Simulation summary

Calculations on Mn2Al3Ga3 (space group C222) with HSE06 hybrid DFT yield a net magnetic moment μ of 0.8 μB/atom.